Simulation summary

[transition-state theory on optB88-vdW//r²SCAN+rVV10] Ru(0001), with a quarter layer of O in hcp hollows (2×2), tricarbonyl(trimethylenemethane)ruthenium adsorbed on a full inhibitor layer of (dimethylamino)trimethylsilane (bound by SiMe3(NMe2) → SiC3H9* + C2H6N*; 1.1 per nm²), less one molecule per cell,, 1.76 nm² cell (remark: not checked against measurements; with estimated vibrations): kB T² d ln k_des/dT for molecular desorption at 250 °C = 2.38 eV, common logarithm of k_des in s⁻¹ for the molecularly adsorbed species leaving intact at 150 °C = -7.6, common logarithm of k_des in s⁻¹ for the molecularly adsorbed species leaving intact at 250 °C = -2.2, common logarithm of k_des in s⁻¹ for the molecularly adsorbed species leaving intact at 350 °C = 1.5
[transition-state theory on r²SCAN+rVV10] bare copper(111), (1-ethyl-1,4-cyclohexadiene)(ethylbenzene)ruthenium adsorbed, 1.48 nm² supercell: kB T² d ln k_des/dT for molecular desorption at 250 °C = 1.24 eV, log10 of the prefactor of molecular desorption in s⁻¹ at 250 °C = 17.7, common logarithm of k_des in s⁻¹ for the molecularly adsorbed species leaving intact at 150 °C = 2.9, common logarithm of k_des in s⁻¹ for the molecularly adsorbed species leaving intact at 250 °C = 5.8, common logarithm of k_des in s⁻¹ for the molecularly adsorbed species leaving intact at 350 °C = 7.7, common logarithm of k_des in s⁻¹ for the molecularly adsorbed species leaving intact at 450 °C = 9.0
[transition-state theory on HSE06-D3(BJ)//r²SCAN+rVV10] amorphous HfO2 with 6.7 OH per nm², tris(methylcyclopentadienyl)yttrium adsorbed on a full inhibitor layer of butanethiol (bound by BuSH + OH* → C4H9S* + H2O; 3.3 per nm²), less one molecule per cell,, 1.19 nm² cell (remark: not checked against measurements; one patch of a glass that a learned potential made; with estimated vibrations): kB T² d ln k_des/dT for molecular desorption at 250 °C = 1.44 eV, common logarithm of k_des in s⁻¹ for the molecularly adsorbed species leaving intact at 150 °C = 2.7, common logarithm of k_des in s⁻¹ for the molecularly adsorbed species leaving intact at 250 °C = 6.0, common logarithm of k_des in s⁻¹ for the molecularly adsorbed species leaving intact at 350 °C = 8.2
[transition-state theory on optB88-vdW//r²SCAN+rVV10] amorphous SiO2 with 4.1 OH/nm², bis(ethylcyclopentadienyl)ruthenium adsorbed on a full inhibitor layer of (dimethylamino)dimethyl(octyl)silane (bound by SiMe2(nOct)(NMe2) + H* → SiC10H23* + C2H7N; 2.8 per nm²), 1.45 nm² supercell (remark: not checked against measurements; one patch of a glass that a learned potential made; the slab has a lower form; with estimated vibrations): kB T² d ln k_des/dT for molecular desorption at 250 °C = 1.32 eV, common logarithm of k_des in s⁻¹ for the molecularly adsorbed species leaving intact at 150 °C = 2.5, common logarithm of k_des in s⁻¹ for the molecularly adsorbed species leaving intact at 250 °C = 5.5, common logarithm of k_des in s⁻¹ for the molecularly adsorbed species leaving intact at 350 °C = 7.6
[transition-state theory on optB88-vdW//r²SCAN+rVV10] NH-terminated TiN(111) (a full NH monolayer on the sites of the next N layer), (cyclopentadienyl)tris(dimethylamido)hafnium adsorbed, 0.93 nm² supercell (remark: not checked against measurements): kB T² d ln k_des/dT for molecular desorption at 250 °C = 1.00 eV, common logarithm of k_des in s⁻¹ for the molecularly adsorbed species leaving intact at 150 °C = 7.3, common logarithm of k_des in s⁻¹ for the molecularly adsorbed species leaving intact at 250 °C = 9.6, common logarithm of k_des in s⁻¹ for the molecularly adsorbed species leaving intact at 350 °C = 11.1, common logarithm of k_des in s⁻¹ for the molecularly adsorbed species leaving intact at 450 °C = 12.2
[transition-state theory on HSE06-D3(BJ)//r²SCAN+rVV10] amorphous Si3N4 with 4.3 NH2 and 4.3 NH per nm², H2O adsorbed on a full inhibitor layer of butyltrihydroxysilane (bound by Si(nBu)(OH)3 + NH2* → SiC4H11O3* + NH3; 3.4 per nm²), 1.16 nm² cell (remark: r2SCAN+rVV10 missed its lab check on layers' densities and losses; one patch of a glass that a learned potential made; the slab has a lower form): kB T² d ln k_des/dT for molecular desorption at 250 °C = 0.38 eV, common logarithm of k_des in s⁻¹ for the molecularly adsorbed species leaving intact at 150 °C = 12.0, common logarithm of k_des in s⁻¹ for the molecularly adsorbed species leaving intact at 250 °C = 12.8
[transition-state theory on r²SCAN+rVV10] (110)-oriented Mo with a (2×1) superstructure of O in threefold hollows (one O per two surface Mo atoms), bis(ethylcyclopentadienyl)ruthenium adsorbed on a full inhibitor layer of butanethiol (bound by BuSH → C4H9S* + ½ H2; 5.0 per nm²), 1.82 nm² supercell (remark: not checked against measurements; with estimated vibrations): kB T² d ln k_des/dT for molecular desorption at 250 °C = 0.72 eV, log10 of the prefactor of molecular desorption in s⁻¹ at 250 °C = 18.2, common logarithm of k_des in s⁻¹ for the molecularly adsorbed species leaving intact at 150 °C = 9.7, common logarithm of k_des in s⁻¹ for the molecularly adsorbed species leaving intact at 250 °C = 11.3, common logarithm of k_des in s⁻¹ for the molecularly adsorbed species leaving intact at 350 °C = 12.4
[transition-state theory on HSE06-D3(BJ)//r²SCAN+rVV10] hydroxylated hexagonal La2O3(0001) (10.0 OH/nm²), bis(ethylcyclopentadienyl)ruthenium adsorbed on a full inhibitor layer of aniline (bound by aniline + OH* → C6H6N* + H2O; 3.3 per nm²), 1.20 nm² supercell (remark: not checked against measurements; the slab has a lower form; the surface has many forms, and lower ones may exist; with estimated vibrations): kB T² d ln k_des/dT for molecular desorption at 250 °C = 0.75 eV, common logarithm of k_des in s⁻¹ for the molecularly adsorbed species leaving intact at 150 °C = 9.3, common logarithm of k_des in s⁻¹ for the molecularly adsorbed species leaving intact at 250 °C = 11.0, common logarithm of k_des in s⁻¹ for the molecularly adsorbed species leaving intact at 350 °C = 12.2
[transition-state theory on optB88-vdW//r²SCAN+rVV10] hydroxylated m-ZrO2(-111), bridging OH coverage 4.5 nm⁻², tetrakis(dimethylamido)zirconium adsorbed on a full inhibitor layer of butanethiol (bound by BuSH + OH* → C4H9S* + H2O; 3.0 per nm²), less one molecule per cell,, 1.33 nm² supercell (remark: not checked against measurements; it binds more strongly between the inhibitors; with estimated vibrations): kB T² d ln k_des/dT for molecular desorption at 250 °C = 1.49 eV, common logarithm of k_des in s⁻¹ for the molecularly adsorbed species leaving intact at 150 °C = 7.5, common logarithm of k_des in s⁻¹ for the molecularly adsorbed species leaving intact at 250 °C = 10.9
[transition-state theory on r²SCAN+rVV10] (110)-oriented W with a (2×1) superstructure of O in threefold hollows (one O per two surface W atoms), RuO4 adsorbed, 1.13 nm² supercell (remark: not checked against measurements; a bond of the adsorbed molecule is much longer than in the gas; includes a rearrangement of the surface): kB T² d ln k_des/dT for molecular desorption at 250 °C = 7.33 eV, log10 of the prefactor of molecular desorption in s⁻¹ at 250 °C = 17.5, common logarithm of k_des in s⁻¹ for the molecularly adsorbed species leaving intact at 150 °C = -69.8, common logarithm of k_des in s⁻¹ for the molecularly adsorbed species leaving intact at 250 °C = -53.1, common logarithm of k_des in s⁻¹ for the molecularly adsorbed species leaving intact at 350 °C = -41.8, common logarithm of k_des in s⁻¹ for the molecularly adsorbed species leaving intact at 450 °C = -33.6
[transition-state theory on optB88-vdW//r²SCAN+rVV10] amorphous Si2N2O (1.7 NH2/nm², 3.4 OH/nm², 3.4 NH/nm²), bis(ethylbenzene)molybdenum adsorbed, 1.18 nm² supercell (remark: not checked against measurements; one patch of a glass that a learned potential made; the slab has a lower form): kB T² d ln k_des/dT for molecular desorption at 250 °C = 1.01 eV, common logarithm of k_des in s⁻¹ for the molecularly adsorbed species leaving intact at 150 °C = 5.9, common logarithm of k_des in s⁻¹ for the molecularly adsorbed species leaving intact at 250 °C = 8.3, common logarithm of k_des in s⁻¹ for the molecularly adsorbed species leaving intact at 350 °C = 9.8, common logarithm of k_des in s⁻¹ for the molecularly adsorbed species leaving intact at 450 °C = 10.9
[transition-state theory on rev-vdW-DF2//r²SCAN+rVV10] dimerized Si(100)-(2×1) slab bearing one NH2 per dimer along one side of the row and one H per dimer along the other, MoO2Cl2 adsorbed on a full inhibitor layer of butanethiol (bound by BuSH + NH2* → C4H9S* + NH3; 3.4 per nm²), less one molecule per cell,, 1.18 nm² supercell (remark: not checked against measurements; with estimated vibrations): kB T² d ln k_des/dT for molecular desorption at 400 °C = 1.00 eV, common logarithm of k_des in s⁻¹ for the molecularly adsorbed species leaving intact at 250 °C = 6.5, common logarithm of k_des in s⁻¹ for the molecularly adsorbed species leaving intact at 400 °C = 8.7, common logarithm of k_des in s⁻¹ for the molecularly adsorbed species leaving intact at 550 °C = 10.0
[transition-state theory on r²SCAN+rVV10] hydroxylated wurtzite ZnO(0001) (5.6 bridging OH/nm²), MoCl5 adsorbed, 1.08 nm² supercell (remark: not checked against measurements; includes a rearrangement of the surface; the polar slab has an unscreened field): kB T² d ln k_des/dT for molecular desorption at 250 °C = 4.68 eV, log10 of the prefactor of molecular desorption in s⁻¹ at 250 °C = 17.9, common logarithm of k_des in s⁻¹ for the molecularly adsorbed species leaving intact at 150 °C = -37.9, common logarithm of k_des in s⁻¹ for the molecularly adsorbed species leaving intact at 250 °C = -27.2, common logarithm of k_des in s⁻¹ for the molecularly adsorbed species leaving intact at 350 °C = -20.0, common logarithm of k_des in s⁻¹ for the molecularly adsorbed species leaving intact at 450 °C = -14.7
[transition-state theory on HSE06-D3(BJ)//r²SCAN+rVV10] amorphous WO3 with 4.1 OH per nm² (a model of tungsten's native oxide), bis(ethylcyclopentadienyl)ruthenium adsorbed on a full inhibitor layer of 3-hexyne (bound by hexyne + H* → C6H11*; 2.7 per nm²), less one molecule per cell,, 1.46 nm² cell (remark: not checked against measurements; one patch of a glass that a learned potential made; with estimated vibrations): kB T² d ln k_des/dT for molecular desorption at 250 °C = 0.91 eV, common logarithm of k_des in s⁻¹ for the molecularly adsorbed species leaving intact at 150 °C = 7.3, common logarithm of k_des in s⁻¹ for the molecularly adsorbed species leaving intact at 250 °C = 9.4, common logarithm of k_des in s⁻¹ for the molecularly adsorbed species leaving intact at 350 °C = 10.8
[transition-state theory on optB88-vdW//r²SCAN+rVV10] Co native oxide surface model: wurtzite CoO(0001), 5.7 OH/nm², all bridging, bis(ethylcyclopentadienyl)ruthenium adsorbed on a full inhibitor layer of (dimethylamino)trimethylsilane (bound by SiMe3(NMe2) + H* → SiC3H9* + C2H7N; 2.8 per nm²), less one molecule per cell,, 1.40 nm² supercell (remark: not checked against measurements; this method nearly closes the oxide's gap; with estimated vibrations): kB T² d ln k_des/dT for molecular desorption at 250 °C = 1.07 eV, common logarithm of k_des in s⁻¹ for the molecularly adsorbed species leaving intact at 150 °C = 5.5, common logarithm of k_des in s⁻¹ for the molecularly adsorbed species leaving intact at 250 °C = 7.9, common logarithm of k_des in s⁻¹ for the molecularly adsorbed species leaving intact at 350 °C = 9.6
[transition-state theory on optB88-vdW//r²SCAN+rVV10] rutile SnO2(110) bearing 4.7 on-top (terminal) OH and 4.7 bridging OH per square nanometre, bis(ethylcyclopentadienyl)ruthenium adsorbed, 1.29 nm² supercell (remark: not checked against measurements; an electron probably moves on adsorption; sensitive to the slab's thickness): kB T² d ln k_des/dT for molecular desorption at 250 °C = 1.07 eV, common logarithm of k_des in s⁻¹ for the molecularly adsorbed species leaving intact at 150 °C = 4.6, common logarithm of k_des in s⁻¹ for the molecularly adsorbed species leaving intact at 250 °C = 7.1, common logarithm of k_des in s⁻¹ for the molecularly adsorbed species leaving intact at 350 °C = 8.7, common logarithm of k_des in s⁻¹ for the molecularly adsorbed species leaving intact at 450 °C = 9.9
[transition-state theory on r²SCAN+rVV10] bare tantalum(110), (dimethylamino)trimethylsilane adsorbed, 1.23 nm² supercell: kB T² d ln k_des/dT for molecular desorption at 250 °C = 1.15 eV, log10 of the prefactor of molecular desorption in s⁻¹ at 250 °C = 18.4, common logarithm of k_des in s⁻¹ for the molecularly adsorbed species leaving intact at 150 °C = 4.7, common logarithm of k_des in s⁻¹ for the molecularly adsorbed species leaving intact at 250 °C = 7.3, common logarithm of k_des in s⁻¹ for the molecularly adsorbed species leaving intact at 350 °C = 9.1, common logarithm of k_des in s⁻¹ for the molecularly adsorbed species leaving intact at 450 °C = 10.3
[transition-state theory on optB88-vdW//r²SCAN+rVV10] amorphous Ta2O5 with 4.7 OH/nm², MoCl5 adsorbed on a full inhibitor layer of trimethoxy(propyl)silane (bound by Si(nPr)(OMe)3 + H* → SiC5H13O2* + CH4O; 1.6 per nm²), 1.27 nm² supercell (remark: not checked against measurements; one patch of a glass that a learned potential made; the slab has a lower form; with estimated vibrations): kB T² d ln k_des/dT for molecular desorption at 400 °C = 1.26 eV, common logarithm of k_des in s⁻¹ for the molecularly adsorbed species leaving intact at 250 °C = 5.4, common logarithm of k_des in s⁻¹ for the molecularly adsorbed species leaving intact at 400 °C = 8.2, common logarithm of k_des in s⁻¹ for the molecularly adsorbed species leaving intact at 550 °C = 9.9
[transition-state theory on r²SCAN+rVV10] bare cobalt(0001), dimethylbis(methylcyclopentadienyl)hafnium adsorbed, 1.47 nm² supercell: kB T² d ln k_des/dT for molecular desorption at 250 °C = 1.58 eV, log10 of the prefactor of molecular desorption in s⁻¹ at 250 °C = 19.9, common logarithm of k_des in s⁻¹ for the molecularly adsorbed species leaving intact at 150 °C = 1.1, common logarithm of k_des in s⁻¹ for the molecularly adsorbed species leaving intact at 250 °C = 4.7, common logarithm of k_des in s⁻¹ for the molecularly adsorbed species leaving intact at 350 °C = 7.1, common logarithm of k_des in s⁻¹ for the molecularly adsorbed species leaving intact at 450 °C = 8.8
[transition-state theory on rev-vdW-DF2//r²SCAN+rVV10] a-MoO3 with 4.1 OH/nm² (Mo native oxide model), H2O adsorbed on a full inhibitor layer of acetic acid (bound by AcOH + OH* → C2H3O2* + H2O; 4.1 per nm²), 1.46 nm² supercell (remark: r2SCAN+rVV10 missed its lab check on layers' densities and losses; one patch of a glass that a learned potential made): kB T² d ln k_des/dT for molecular desorption at 250 °C = 0.26 eV, common logarithm of k_des in s⁻¹ for the molecularly adsorbed species leaving intact at 150 °C = 11.9, common logarithm of k_des in s⁻¹ for the molecularly adsorbed species leaving intact at 250 °C = 12.5, common logarithm of k_des in s⁻¹ for the molecularly adsorbed species leaving intact at 350 °C = 12.9, common logarithm of k_des in s⁻¹ for the molecularly adsorbed species leaving intact at 450 °C = 13.2
[transition-state theory on ωB97M-V//r²SCAN+rVV10] Ge(100)-(2×1), with one H on each dimer atom, HfCl4 adsorbed, 1.28 nm² cell (remark: not checked against measurements): kB T² d ln k_des/dT for molecular desorption at 250 °C = 0.57 eV, common logarithm of k_des in s⁻¹ for the molecularly adsorbed species leaving intact at 150 °C = 9.5, common logarithm of k_des in s⁻¹ for the molecularly adsorbed species leaving intact at 250 °C = 10.8, common logarithm of k_des in s⁻¹ for the molecularly adsorbed species leaving intact at 350 °C = 11.7, common logarithm of k_des in s⁻¹ for the molecularly adsorbed species leaving intact at 450 °C = 12.3